gaseous HfCp2Br, name: bromobis(cyclopentadienyl)hafnium by ωB97M-V//ωB97X-D3(BJ) -> Hf 5d character of the orbital vacated on vertical ionization 70 %, Hf 6s character of the orbital vacated on vertical ionization 13 %, C 2p character of the orbital vacated on vertical ionization 12 %, hole-orbital weight outside the occupied free-atom shells (vertical ionization) 5 %, r.m.s. radius of the orbital that loses an electron on vertical ionisation 1.7 angstrom